Calculated properties

A neutral vacant N site in Ge3N4 (germanium nitride) (space group I-43d) (28-atom supercell, Ge-rich conditions) was studied in PBE+D3(BJ) (remark: doubtful: it includes the strain energy of another functional's geometry), where its formation enthalpy equals 2.4 eV.